1. Pt3Sn2 (space group Cmcm): r²SCAN hyperbolic window width 0.00 eV, mean imaginary dielectric constant ε₂ due to interband transitions at wavelengths of 800 to 2500 nm 24